First-principles data

[r2SCAN] Ru2TiWO8 (P2/m), +0.75% [001] uniaxial strain: length of lattice vector a = 4.724 Å, lattice constant b = 2.860 Å, c-axis lattice parameter = 9.559 Å, density = 7.224 g/cm^3, average nearest-neighbor distance = 1.945 Å, shortest Ti–X distance (X in the first shell) = 1.928 Å
[PBE+U] Al4Ga8PdGd2 (P4/nbm): length of lattice vector a = 6.049 Å, c-axis lattice parameter = 15.74 Å
[r2SCAN] BiZnAgS4 (I-4), 0.5 GPa: length of lattice vector a = 5.663 Å, c-axis lattice parameter = 10.74 Å, density = 4.923 g/cm^3, average nearest-neighbor distance = 2.378 Å, average nearest-neighbor distance at the 4-coordinate Ag site = 2.518 Å
[PBEsol] YNbO4 (P2/c), +0.8% biaxial strain in the (001) plane: length of lattice vector a = 5.132 Å, lattice constant b = 5.439 Å, c-axis lattice parameter = 5.255 Å, density = 5.600 g/cm^3, average nearest-neighbor distance = 1.970 Å, shortest Y–X distance (X in the first shell) = 2.289 Å [experiment: unstrained YNbO4 (C2/c): density = 5.52 g/cm³]
[PBEsol] ZrHfO4 (P-4m2), (001) in-plane biaxial strain of -1%: length of lattice vector a = 3.533 Å, c-axis lattice parameter = 5.177 Å, density = 8.572 g/cm^3, average nearest-neighbor distance = 2.057 Å, shortest Zr–X distance (X in the first shell) = 2.063 Å, distance from Zr to its farthest first-shell neighbor = 2.063 Å
[PBEsol] ZnSiN2 (P3m1): length of lattice vector a = 3.047 Å, c-axis lattice parameter = 5.205 Å, density = 4.821 g/cm^3, average nearest-neighbor distance = 1.783 Å
[PBE] NiPtFeMn (Pmmm): length of lattice vector a = 3.657 Å, lattice constant b = 3.781 Å, c-axis lattice parameter = 3.795 Å, density = 11.54 g/cm^3, average nearest-neighbor distance = 2.630 Å
[PBEsol] Cd3SeTe2 (I-4m2): length of lattice vector a = 4.507 Å, c-axis lattice parameter = 18.98 Å, density = 5.782 g/cm^3, average nearest-neighbor distance = 2.734 Å, shortest Cd–X distance (X in the first shell) = 2.670 Å, distance from Cd to its farthest first-shell neighbor = 2.798 Å